Computed values

GGA-PBEsol run on NiRuAl2 (P4/mmm, #123) (remark: doubtful: the cell and its end members may not have kept one structure) finished: formation energy referenced to the Pm-3m phases of RuAl and NiAl = -72.01 meV/atom